SiOCH model surface of methylated a-SiO₂ (2.8 Si-CH₃/nm², 1.4 OH/nm²), reaction O-H* + Mo(cht)(CO)3 → O-Mo(CO)3(cht·H)* (Mo(cht)(CO)3 = tricarbonyl(cycloheptatriene)molybdenum), in-plane cell area 1.45 nm² by optB88-vdW//r2SCAN+rVV10 (remark: not checked against measurements; a structure isn't fully relaxed; one patch of a glass that a learned potential made; the slab may have a lower form) → reaction energy (from the separated reactants to the adsorbed products) -0.81 eV
Si(100)-(2×1) with H-Si-Si-H surface dimers (one H per dimer atom), reaction Si-H* + HfCl4 → Si-Cl* + HfHCl3, in-plane cell area 1.18 nm² by rev-vdW-DF2//r2SCAN+rVV10 (remark: not checked against measurements) → reaction energy (from the separated reactants to the adsorbed products) 0.52 eV, reaction energy (from the separated reactants to the separated products) 1.11 eV, desorption energy of the gaseous product 0.59 eV
OH-terminated amorphous TiO₂ (4.1 OH nm⁻²), reaction O-H* + HfCl4 → O-HfCl3* + HCl at a full inhibitor layer of pyridine (bound by pyridine + H* → C5H6N*; 1.4 per nm²), in-plane cell area 1.46 nm² by optB88-vdW//r2SCAN+rVV10 (remark: not checked against measurements; includes a rearrangement of the surface; one patch of a glass that a learned potential made; the reference layer relaxed to a lower form) → reaction energy (from the separated reactants to the separated products) -0.39 eV
elementary step cyclo[C(CH(CH₂)(CH₃))CHCC(CH₃)(O)CHCH]* -> cyclo[C(CH(CH₂)₂)CHCC(CH₃)(O)CHCH]* + H* on the Ru(101̄5) surface by r2SCAN+rVV10//rev-vdW-DF2 (remark: not checked against measurements) → reaction energy (each species adsorbed separately) -0.05 eV
the reaction CHOH* → HCO* + H* on Ir(211) by optB88-vdW//rev-vdW-DF2 (remark: not checked against measurements) → reaction energy (each species adsorbed separately) -0.58 eV
H₂ dissociation (H₂* → 2 H*) on Rh(111) with 1.3 preadsorbed Cp ligands per nm², slab cell with a surface area of 1.57 nm² by optB88-vdW//rev-vdW-DF2 (remark: not checked against measurements; it may split as it lands) → reaction energy (each species adsorbed separately) -0.60 eV
Mo(CH₃)Cl₄(ads) → MoCl₄(ads) + CH₃(ads) on Mo(321) by rev-vdW-DF2 (remark: this method puts whole depositions too far uphill) → reaction energy (each species adsorbed separately) -1.12 eV
monoclinic ZrO₂(1̄11), hydroxylated (4.5 bridging OH per nm²), reaction O-H* + MoOF4 → O-MoOF3* + HF, in-plane cell area 1.33 nm² by rev-vdW-DF2//r2SCAN+rVV10 (remark: not checked against measurements; other bonds change too) → reaction energy (from the separated reactants to the separated products) -1.90 eV, desorption energy of the gaseous product 0.80 eV
bare Cu(111), reaction [C2H5S]* + Hf(NMe2)4 → NMe2* + [C2H5S]Hf(NMe2)3 (Hf(NMe2)4 = tetrakis(dimethylamido)hafnium) at a full inhibitor layer of ethanethiol (bound by EtSH → C2H5S* + ½ H2; 6.1 per nm²), less one molecule per cell,, 1.48 nm² cell by r2SCAN+rVV10 (remark: not checked against measurements) → reaction energy (from the separated reactants to the separated products) 1.24 eV
the reaction cyclo[CH(SiCl2)CHCHCHCH]* → (Cp)* + SiCl2* on Si-terminated hexagonal MoSi2(10-11) by RPBE//rev-vdW-DF2 (remark: not checked against measurements) → reaction energy (each species adsorbed separately) 0.19 eV
Cl atom transfer from adsorbed SiCl₂F₂ to the Si-terminated C54-TiSi₂(111) surface, leaving SiClF₂* by r2SCAN+rVV10//rev-vdW-DF2 (remark: not checked against measurements) → reaction energy (each species adsorbed separately) -0.44 eV
W(OH)(ads) → WO(ads) + H(ads) on the W(110) surface by optB88-vdW//rev-vdW-DF2 (remark: this method puts whole depositions too far uphill) → reaction energy (each species adsorbed separately) -0.61 eV
Si(001)-(2×1) with no spectator adsorbates around the reaction site, reaction I* + H* → HI(g) (recombinative desorption) at the two atoms of one dimer (Ge-I and Ge-H), in-plane supercell area 2.36 nm² by HSE06-D3(BJ)//r2SCAN+rVV10 (remark: not checked against measurements) → reaction energy (to the separated products) 2.38 eV, reaction energy (to the adsorbed products, before desorption) 1.70 eV, desorption energy of the gaseous product 0.68 eV
vitreous Ta₂O₅, reaction Ta-O + H2O → Ta-OH + H-O of one molecule with one Ta-O bond, scission of a representative 2.07 Å bond, with 6 O around the attacked tantalum and 3 Ta around the leaving oxygen, whose other bonds lie 106° and 106° from it by rev-vdW-DF2 on r2SCAN+rVV10 geometries (remark: the same calculation in r2SCAN+rVV10 missed its lab check on reaction energies; a learned potential made the glass; other bonds change too; the search is unsure in glasses with a metal; the attacked bond doesn't fully break) → reaction energy (from the free gas and the empty glass, negative if favourable) 0.68 eV